First-principles data

compound & space group & method & remark & formation energy referenced to the I4/mmm phases of Ir3Ni4 and Ir3Fe4 [meV/atom] \\
\hline
Ir3Fe3Ni & Cmcm & r2SCAN & not the ground state; doubtful & 18.35 \\